Compound  Space group  System  Method  Calculated energy gap [eV]
Ag2GeTe2S  Cmc2_1  under an applied pressure of 1 GPa  HSE06 hybrid DFT  0.73
NaAg3ZrTe4  P-43m  -  RS-DDH+SOC  2.49
ordered Cd0.6Hg0.4Se  R3m  under biaxial strain of +0.5% in the (10-10) plane  HSE06 hybrid DFT  0.64
BeAg2GeTe3Se  P1  -  GGA-PBEsol  0.29